First-principles data

| compound | space group | system | theory | remark | energy of substitution [eV] |
|---|---|---|---|---|---|
| NbCr4Ga | F-43m | Sn substituting for Ga, 1 in 4 | PET-OMat-S (machine-learned potential) | - | 0.26 |
| rhombohedral Pb3SnTe4 (lead tin telluride) | R-3m | iodine-for-tellurium substitution (next to 3 Pb and 3 Sn), 1 in 16 | SCAN | doubtful: it includes the strain energy of another functional's geometry | 0.22 |
| scheelite SrWO4 | I41/a | manganese-for-tungsten substitution, 1 in 8 | r²SCAN+rVV10 | doubtful: it includes the strain energy of another functional's geometry | 4.42 |
| La3RuIn | R3c | Pb substituting for In, 1 in 6 | HSE06 | doubtful: it includes the strain energy of another functional's geometry | -0.48 |
| trigonal InSb2Se3 | P-3m1 | lead-for-antimony substitution (3-fold site), 1 in 12 | PET-OMat-S+D3(BJ) (machine-learned potential) | - | 0.34 |
| hexagonal Mg3Pd2Ag3 intermetallic | P-62m | aluminum-for-magnesium substitution, 1 in 9 | SevenNet-l3i5 (machine-learned potential) | - | -0.30 |
| tetragonal Hf2Ge (hafnium germanide) | I4/mcm | cadmium-for-germanium substitution, 1 in 8 | HSE06 | - | 2.99 |
| monoclinic W3MoS7Se | Pm | chlorine-for-sulfur substitution (site 6 of 7), 1 in 28 | rVV10 | - | 1.45 |
| α-PbO2-type SnO2 | Pbcn | lithium-for-tin substitution, 1 in 16 | r²SCAN | doubtful: the cell isn't fully relaxed | 6.62 |
| monoclinic CuGe2As3 | Cc | aluminum-for-germanium substitution (site 1 of 2), 1 in 12 | PET-OMat-S (machine-learned potential) | - | -0.74 |
| orthorhombic PtAgF4 (platinum silver fluoride) | Fmmm | cobalt-for-platinum substitution, 1 in 4 | r²SCAN | doubtful: it includes the strain energy of another functional's geometry | -2.55 |
| TiNbSn4 | I4/mcm | Mo substituting for Nb, 1 in 4 | TM | doubtful: it includes the strain energy of another functional's geometry | 0.08 |